First-principles data

We ran r²SCAN on Pb2InPt2RhCe3 in Amm2 and found that its number of 6s electrons per lead atom in filled states is 1.5, its centre of gravity of the occupied Pb 6s states with respect to the Fermi energy is -8.95 eV, its number of 6p electrons per lead atom in filled states is 2.6 and its centre of gravity of the occupied Pb 6p states with respect to the Fermi energy is -2.54 eV.

When AuLa2Se in Cmcm is calculated with r2SCAN+rVV10, the number of 4p electrons per selenium atom in filled states is 4.4 and the centre of gravity of the occupied Se 4p states with respect to the Fermi energy is -4.29 eV.

We ran r2SCAN+rVV10 on NbHSeS in R3m and found that its number of 4d electrons per niobium atom in filled states is 4.0, its number of 1s electrons per hydrogen atom in filled states is 1.0, its normalized first moment of the occupied H 1s projected density of states about the VBM is -6.04 eV, its number of 4p electrons per selenium atom in filled states is 4.2, its normalized first moment of the occupied Se 4p projected density of states about the VBM is -2.49 eV and its number of 3p electrons per sulfur atom in filled states is 4.4.

When Al3PdIr2Sc3 in P-62m is calculated with r²SCAN, the number of 3p electrons per aluminum atom in filled states is 2.3 and the centre of gravity of the occupied Al 3p states with respect to the Fermi energy is -3.27 eV.

When C17H13NO in P-1 is calculated with r2SCAN+rVV10, the number of 2p electrons per carbon atom in filled states is 2.8, the normalized first moment of the occupied C 2p projected density of states about the VBM is -4.74 eV, the number of 1s electrons per hydrogen atom in filled states is 0.7, the normalized first moment of the occupied H 1s projected density of states about the VBM is -5.52 eV, the number of 2p electrons per oxygen atom in filled states is 4.6 and the normalized first moment of the occupied O 2p projected density of states about the VBM is -3.57 eV.

We ran r²SCAN on La4Ir2Cu in C2/m and found that its number of 3d electrons per copper atom in filled states is 9.7 and its centre of gravity of the occupied Cu 3d states with respect to the Fermi energy is -3.13 eV.

We ran r²SCAN on CoMnGe in P-62m and found that its number of 3d electrons per manganese atom in filled states is 5.7, its centre of gravity of the occupied Mn 3d states with respect to the Fermi energy is -3.30 eV, its number of 3d electrons per cobalt atom in filled states is 7.9, its centre of gravity of the occupied Co 3d states with respect to the Fermi energy is -2.69 eV, its number of 4s electrons per germanium atom in filled states is 1.5 and its centre of gravity of the occupied Ge 4s states with respect to the Fermi energy is -10.17 eV.

When Sr3Mg7Au4 in C2/m is calculated with r²SCAN, the number of 5d electrons per gold atom in filled states is 9.8 and the centre of gravity of the occupied Au 5d states with respect to the Fermi energy is -4.93 eV.

When half-Heusler CoNbGe is calculated with r²SCAN, the number of 4d electrons per niobium atom in filled states is 4.2, the normalized first moment of the occupied Nb 4d projected density of states about the VBM is -2.09 eV, the number of 3d electrons per cobalt atom in filled states is 7.9, the normalized first moment of the occupied Co 3d projected density of states about the VBM is -1.58 eV, the number of 4s electrons per germanium atom in filled states is 1.3 and the normalized first moment of the occupied Ge 4s projected density of states about the VBM is -8.84 eV.

We ran r2SCAN+rVV10 on SnHgAg2Te2S2 in Fmm2 and found that its number of 4d electrons per silver atom in filled states is 9.8, its centre of gravity of the occupied Ag 4d states with respect to the Fermi energy is -3.92 eV, its number of 5d electrons per mercury atom in filled states is 10, its centre of gravity of the occupied Hg 5d states with respect to the Fermi energy is -7.23 eV, its number of 5s electrons per tin atom in filled states is 1.3 and its centre of gravity of the occupied Sn 5s states with respect to the Fermi energy is -8.74 eV.

When YbCdTiSbO7 in Imma is calculated with r²SCAN, the number of 5d electrons per ytterbium atom in filled states is 1.1, the normalized first moment of the occupied Yb 5d projected density of states about the VBM is -3.05 eV, the number of 4f electrons per ytterbium atom in filled states is 13.1, the normalized first moment of the occupied Yb 4f projected density of states about the VBM is -1.41 eV, the number of 4d electrons per cadmium atom in filled states is 9.9 and the normalized first moment of the occupied Cd 4d projected density of states about the VBM is -6.47 eV.

When AuBaF4 in I4/mcm is calculated with r²SCAN, the number of 5p electrons per barium atom in filled states is 5.9, the normalized first moment of the occupied Ba 5p projected density of states about the VBM is -10.81 eV, the number of 5d electrons per gold atom in filled states is 9.1, the normalized first moment of the occupied Au 5d projected density of states about the VBM is -2.72 eV, the number of 2p electrons per fluorine atom in filled states is 5.7 and the normalized first moment of the occupied F 2p projected density of states about the VBM is -3.96 eV.

We ran r²SCAN on CuPt12Co6 in R-3 and found that its number of 3d electrons per cobalt atom in filled states is 7.6, its centre of gravity of the occupied Co 3d states with respect to the Fermi energy is -2.77 eV, its number of 5d electrons per platinum atom in filled states is 9.0, its centre of gravity of the occupied Pt 5d states with respect to the Fermi energy is -3.62 eV, its number of 3d electrons per copper atom in filled states is 9.7 and its centre of gravity of the occupied Cu 3d states with respect to the Fermi energy is -2.52 eV.

We ran r²SCAN on Mg2Sc in I4_1/amd and found that its number of 3d electrons per scandium atom in filled states is 2.2 and its centre of gravity of the occupied Sc 3d states with respect to the Fermi energy is -0.91 eV.

When FeMnSr2O6 in Fm-3m is calculated with r2SCAN+U, the number of 3d electrons per manganese atom in filled states is 4.8, the centre of gravity of the occupied Mn 3d states with respect to the Fermi energy is -3.78 eV, the number of 3d electrons per iron atom in filled states is 5.6, the centre of gravity of the occupied Fe 3d states with respect to the Fermi energy is -5.72 eV, the number of 2p electrons per oxygen atom in filled states is 5.1 and the centre of gravity of the occupied O 2p states with respect to the Fermi energy is -2.35 eV.

We ran r²SCAN on Mn3Al in I4/mmm and found that its number of 3d electrons per manganese atom in filled states is 5.7, its centre of gravity of the occupied Mn 3d states with respect to the Fermi energy is -2.77 eV, its number of 3p electrons per aluminum atom in filled states is 2.8 and its centre of gravity of the occupied Al 3p states with respect to the Fermi energy is -3.31 eV.

We ran r²SCAN on Al5Au5La2 in Pmmm and found that its number of 3p electrons per aluminum atom in filled states is 2.4 and its centre of gravity of the occupied Al 3p states with respect to the Fermi energy is -3.56 eV.

When Al3MgLa5 in P6_3/mcm is calculated with r²SCAN, the number of 5d electrons per lanthanum atom in filled states is 2.3, the centre of gravity of the occupied La 5d states with respect to the Fermi energy is -1.33 eV, the number of 4f electrons per lanthanum atom in filled states is 0.1, the centre of gravity of the occupied La 4f states with respect to the Fermi energy is -0.83 eV, the number of 3p electrons per aluminum atom in filled states is 2.1 and the centre of gravity of the occupied Al 3p states with respect to the Fermi energy is -1.19 eV.

We ran r²SCAN on AgPt14Sb in Cmmm and found that its number of 5p electrons per antimony atom in filled states is 3.1 and its centre of gravity of the occupied Sb 5p states with respect to the Fermi energy is -5.50 eV.

We ran r²SCAN on Bi2LaLi3S6 in C2/m and found that its number of 5d electrons per lanthanum atom in filled states is 1.8, its number of 4f electrons per lanthanum atom in filled states is 0.2, its normalized first moment of the occupied La 4f projected density of states about the VBM is -1.50 eV, its number of 6s electrons per bismuth atom in filled states is 2.0, its normalized first moment of the occupied Bi 6s projected density of states about the VBM is -9.72 eV and its number of 6p electrons per bismuth atom in filled states is 2.1.

When V2Nb3Si3 in P6_3/mcm is calculated with r²SCAN, the number of 4d electrons per niobium atom in filled states is 4.4, the centre of gravity of the occupied Nb 4d states with respect to the Fermi energy is -2.37 eV, the number of 3d electrons per vanadium atom in filled states is 4.0, the centre of gravity of the occupied V 3d states with respect to the Fermi energy is -1.96 eV, the number of 3p electrons per silicon atom in filled states is 2.9 and the centre of gravity of the occupied Si 3p states with respect to the Fermi energy is -3.66 eV.

When VCs2F6 in Cmcm is calculated with r2SCAN+U, the number of 5p electrons per cesium atom in filled states is 6.0, the normalized first moment of the occupied Cs 5p projected density of states about the VBM is -6.67 eV, the number of 3d electrons per vanadium atom in filled states is 2.7, the normalized first moment of the occupied V 3d projected density of states about the VBM is -4.04 eV, the number of 2p electrons per fluorine atom in filled states is 5.6 and the normalized first moment of the occupied F 2p projected density of states about the VBM is -3.89 eV.

We ran r2SCAN+rVV10 on C12H30N2O14 in P-1 and found that its number of 2p electrons per nitrogen atom in filled states is 1.9 and its normalized first moment of the occupied N 2p projected density of states about the VBM is -8.31 eV.

We ran r²SCAN on GaTi8N4 in I4/m and found that its number of 4s electrons per gallium atom in filled states is 1.2, its centre of gravity of the occupied Ga 4s states with respect to the Fermi energy is -6.78 eV, its number of 4p electrons per gallium atom in filled states is 2.6, its centre of gravity of the occupied Ga 4p states with respect to the Fermi energy is -2.63 eV, its number of 3d electrons per titanium atom in filled states is 2.7 and its centre of gravity of the occupied Ti 3d states with respect to the Fermi energy is -2.27 eV.

When Ge3Se2S in C2/m is calculated with r²SCAN, the number of 4s electrons per germanium atom in filled states is 1.9, the centre of gravity of the occupied Ge 4s states with respect to the Fermi energy is -7.76 eV, the number of 4p electrons per germanium atom in filled states is 1.9, the number of 4p electrons per selenium atom in filled states is 4.4, the centre of gravity of the occupied Se 4p states with respect to the Fermi energy is -4.04 eV and the number of 3p electrons per sulfur atom in filled states is 4.5.

When Pt12VSc3 in P4/mmm is calculated with r²SCAN, the number of 3d electrons per scandium atom in filled states is 1.9, the centre of gravity of the occupied Sc 3d states with respect to the Fermi energy is -3.19 eV, the number of 3d electrons per vanadium atom in filled states is 3.7, the centre of gravity of the occupied V 3d states with respect to the Fermi energy is -2.29 eV, the number of 5d electrons per platinum atom in filled states is 8.9 and the centre of gravity of the occupied Pt 5d states with respect to the Fermi energy is -3.53 eV.

We ran r²SCAN on Rb3LuB2O6 in P-3m1 and found that its number of 4p electrons per rubidium atom in filled states is 5.9, its normalized first moment of the occupied Rb 4p projected density of states about the VBM is -9.98 eV, its number of 5d electrons per lutetium atom in filled states is 1.3, its normalized first moment of the occupied Lu 5d projected density of states about the VBM is -3.40 eV, its number of 4f electrons per lutetium atom in filled states is 14 and its normalized first moment of the occupied Lu 4f projected density of states about the VBM is -2.23 eV.

When Na2CoTe2F in P-3m1 is calculated with r²SCAN, the number of 3d electrons per cobalt atom in filled states is 7.9, the centre of gravity of the occupied Co 3d states with respect to the Fermi energy is -2.12 eV, the number of 5s electrons per tellurium atom in filled states is 1.8, the centre of gravity of the occupied Te 5s states with respect to the Fermi energy is -11.93 eV, the number of 5p electrons per tellurium atom in filled states is 4.5 and the centre of gravity of the occupied Te 5p states with respect to the Fermi energy is -3.61 eV.

We ran r²SCAN on Tl4Y3Li in R-3m and found that its number of 4d electrons per yttrium atom in filled states is 2.1, its centre of gravity of the occupied Y 4d states with respect to the Fermi energy is -2.21 eV, its number of 6s electrons per thallium atom in filled states is 1.4, its centre of gravity of the occupied Tl 6s states with respect to the Fermi energy is -6.97 eV, its number of 6p electrons per thallium atom in filled states is 2.2 and its centre of gravity of the occupied Tl 6p states with respect to the Fermi energy is -2.05 eV.

When TbTc2 in P63/mmc is calculated with r²SCAN, the number of 5d electrons per terbium atom in filled states is 2.2, the centre of gravity of the occupied Tb 5d states with respect to the Fermi energy is -2.12 eV, the number of 4d electrons per technetium atom in filled states is 6.1 and the centre of gravity of the occupied Tc 4d states with respect to the Fermi energy is -2.37 eV.

When RuSbPo in P2_1/c is calculated with r²SCAN, the number of 4d electrons per ruthenium atom in filled states is 7.5, the normalized first moment of the occupied Ru 4d projected density of states about the VBM is -2.15 eV, the number of 5s electrons per antimony atom in filled states is 1.7, the normalized first moment of the occupied Sb 5s projected density of states about the VBM is -9.40 eV, the number of 5p electrons per antimony atom in filled states is 3.2 and the normalized first moment of the occupied Sb 5p projected density of states about the VBM is -3.09 eV.

When RbHTeOF4 in C2/c is calculated with r²SCAN, the number of 4p electrons per rubidium atom in filled states is 6.0, the normalized first moment of the occupied Rb 4p projected density of states about the VBM is -7.74 eV, the number of 1s electrons per hydrogen atom in filled states is 0.3, the normalized first moment of the occupied H 1s projected density of states about the VBM is -6.03 eV, the number of 5s electrons per tellurium atom in filled states is 1.5 and the normalized first moment of the occupied Te 5s projected density of states about the VBM is -7.55 eV.